compound, symmetry, system, theory, remark, result
Pt₂Sn₃, R3̄c, "point defect Bi(Sn), site fraction 1/18", rev-vdW-DF2, doubtful: it includes the strain energy of another functional's geometry, substitution energy E_sub 0.47 eV
Fe3CoPd4Mn4Ni4, P2/m, -, r2SCAN, doubtful: it includes the strain energy of another functional's geometry, formation enthalpy 0.05 eV/atom
CoNi₂Zn, I4/mmm, -, r2SCAN+rVV10, -, calculated band gap 0.00 eV
LaYO4, Cm, "(010) surface, 7.9 Å film", HISS, -, electron affinity χ 0.81 eV
ordered NiS₀.₅Se₁.₅, C2/m, -, MS0, doubtful: it includes the strain energy of another functional's geometry, formation enthalpy -0.28 eV/atom
Y5CS5, C2/m, -, PBEsol, -, electronic density of states near the Fermi level (within about 0.4 eV) 0.193 states/eV per atom; GH 56.06 GPa; Young's modulus (Voigt–Reuss–Hill average) 138.3 GPa; Poisson's ratio (Voigt–Reuss–Hill average) 0.234; aggregate compressional wave velocity VP 6.080 km s⁻¹; polycrystalline transverse sound velocity 3.583 km s⁻¹
(112̄0)-oriented Li₃YAs₂ surface, P3̄m1, d_slab = 12.6 Å, HSE06, -, mean NN distance 2.578 Å; slab thickness d between the centres of the outermost atoms 11.15 Å; minimum distance between any two atoms 2.490 Å
(110)-oriented ordered InSe₀.₅S₀.₅ surface, Pmn2₁, d_slab = 11.4 Å, PBEsol+D3(BJ), -, calculated band gap 0.72 eV
Ge₂Si₇C, Imm2, "point defect N(C), site fraction 1/5", r2SCAN, -, "unit-cell edge length a 3.721 Å; lattice parameter b 3.769 Å; c-axis length 26.37 Å; ⟨dNN⟩ (dopant site, 4-fold coordination) 2.163 Å; per-atom volume change ΔV/V0 0.006 %"
(001)-oriented MnAlSi surface, P4/nmm, d_slab = 5.7 Å, r2SCAN, -, electronic density of states near the Fermi level (within about 0.2 eV) 0.495 states/eV per atom; electron spin polarization in an energy window around EF 3.38 %; maximum spin magnetic moment on a single atom 3.366 Bohr magnetons
La₂Al₂Ge, Cmcm, -, r2SCAN, -, electronic density of states near the Fermi level (within about 0.2 eV) 0.703 states/eV per atom
HfFe₄Al, F4̄3m, -, MN15-L, -, electronic density of states near the Fermi level (within about 0.4 eV) 0.766 states/eV per atom; electron spin polarization in an energy window around EF -46.59 %; maximum spin magnetic moment on a single atom 2.607 Bohr magnetons
(001)-oriented Ba₂NiN₂ surface, I4/mmm, d_slab = 12.6 Å, r2SCAN, -, electron affinity χ 0.88 eV
(010)-oriented TiNi₂CuAl₂ surface, Amm2, d_slab = 4.2 Å, r2SCAN+rVV10, -, work function φ 4.71 eV
YAuSi, P6₃/mmc, "neutral point defect V(Y), 24-atom supercell, elemental reference states", r2SCAN, -, formation energy 4.31 eV
Pd₉Au₂Zn, P4/mmm, "neutral point defect Nᵢ, simulation box of 24 atoms", HSE06, doubtful, electronic density of states near the Fermi level (within about 0.4 eV) 0.556 states/eV per atom